crystal; system; functional; remark; result
amorphous InGaZnO4 with a low mass density of 5.24 g cm⁻³; "In atom (bonded to 5 O; to 6 O without the defect; 2.87 Å from the defect) at an O vacancy with one H 3.9 Å away (charge -1; as H on metal; the missing O was bonded to 2 In and 1 Ga; the metals nearest to the vacant site are In at 1.6 Å, In at 2.0 Å, In at 2.9 Å, In at 3.5 Å and Ga at 3.5 Å)"; r2SCAN; "such values missed their lab check, which had only other elements; a learned potential made the glass; metals trap two of the electrons, and in HSE06 such forms are almost never as stable as charge +1"; "quadrupole coupling C_Q of ¹¹⁵In 405 MHz; field-gradient asymmetry η 0.61"
first intermediate on the reaction profile for Si-O bond breaking in water with H3PO4 as the etchant (SiO2 represented by the Si(OH)3-OSi(OSiH3)3 cluster); "3 further explicit waters, etchant at 1 mol/L, associative path; at this point: adduct"; ωB97M-V/SMD//B3LYP-D4; -; "Si-O Wiberg bond order (bond to the leaving group) 0.62; intrinsic atomic orbital charge on the central Si 1.88 e; intrinsic atomic orbital charge on the leaving O -1.01 e"
N2 adsorbed on fluorinated anatase TiO2(101), with 5.2 terminal F and 5.2 bridging F per nm²; coverage 0.86 per nm², intact; r2SCAN+rVV10; not checked against measurements; adsorption energy (negative if bound) -0.13 eV
As2Se3 (amorphous); reaction As-As + HCl → As-Cl + H-As of one molecule with one As-As bond, at one 2.48 Å bond picked as typical, with the attacked As bonded to 2 Se and 1 As, and the leaving As to 2 Se and 1 As at angles of 97° and 102° to the bond, with the molecule beside it, before it reacts; r2SCAN+rVV10; a learned potential made the glass; "Bader charge of the attacked As 0.36 e; Bader charge of the leaving As 0.36 e; Bader charge of the molecule's Cl -0.44 e; Bader charge of the transferred H 0.32 e"